DFT results

Q: What does PBE0-D3(BJ)//ωB97X-D3(BJ) give for the gas-phase dissociation Si(nPr)(OMe)3 → Si(OMe)3 + nPr (remark: not checked against measurements)?
A: The bond strength (BDE, 0 K) is 3.82 eV.

Task: estimate the ωB97M-V//ωB97X-D3(BJ) result for the gas-phase dissociation SiClBrI2 → SiClBrI + I (remark: not checked against measurements).
Answer: bond strength (BDE, 0 K) 2.92 eV

Q: What does B2GP-PLYP-D3(BJ)//ωB97X-D3(BJ) give for the loss of one Sn atom from Sn(SH) to give SH in the gas phase (remark: not checked against measurements; an atom's spin-orbit lowering may be too small)?
A: The bond strength (BDE, 0 K) is 2.99 eV.

Q: What does ωB97M-V//ωB97X-D3(BJ) give for the HfF<sub>4</sub> + PH<sub>3</sub> dissociation channel of the isolated HfF<sub>4</sub>(PH<sub>3</sub>) molecule (remark: not checked against measurements)?
A: The bond strength (BDE, 0 K) is 0.39 eV.

Task: estimate the CCSD(T)//ωB97X-D3(BJ) result for cleavage of the SiH<sub>2</sub>ClSiH<sub>2</sub>–H bond in gas-phase Si<sub>2</sub>H<sub>5</sub>Cl (parent molecule: chlorodisilane) (remark: not checked against measurements).
Answer: bond strength (BDE, 0 K) 3.76 eV

Task: estimate the B2GP-PLYP-D3(BJ)//ωB97X-D3(BJ) result for the Co(SiH<sub>3</sub>)(CO)<sub>3</sub> + CO dissociation channel of the isolated Co(SiH<sub>3</sub>)(CO)<sub>4</sub> molecule (remark: not checked against measurements).
Answer: bond strength (BDE, 0 K) 2.04 eV

Q: What does PBE0-D3(BJ)//ωB97X-D3(BJ) give for the gas-phase dissociation Et2S2 → CH3CH2SS + C2H5 (parent molecule: diethyl disulfide) (remark: not checked against measurements)?
A: The bond strength (BDE, 0 K) is 2.36 eV.

Task: estimate the r2SCAN-D4//ωB97X-D3(BJ) result for the gas-phase dissociation MoCl3(NEtMe) → MoCl2(NEtMe) + Cl (remark: not checked against measurements).
Answer: bond strength (BDE, 0 K) 3.62 eV

Q: What does r2SCAN-D4//ωB97X-D3(BJ) give for the gas-phase dissociation ZnH(OEt) → Zn(OEt) + H (remark: not checked against measurements)?
A: The bond strength (BDE, 0 K) is 3.37 eV.

Q: What does r2SCAN-D4//ωB97X-D3(BJ) give for the gas-phase dissociation MoCl4(PMe3) → MoCl4 + PMe3 (remark: not checked against measurements)?
A: The bond strength (BDE, 0 K) is 1.39 eV.

Task: estimate the PBE0-D3(BJ)//ωB97X-D3(BJ) result for the gas-phase dissociation LaCl3(AsH3) → LaCl2(AsH3) + Cl (remark: not checked against measurements).
Answer: bond strength (BDE, 0 K) 5.41 eV

Task: estimate the ωB97M-V//ωB97X-D3(BJ) result for the gas-phase dissociation MoMeF5 → MoF5 + CH3 (remark: not checked against measurements).
Answer: bond strength (BDE, 0 K) 0.97 eV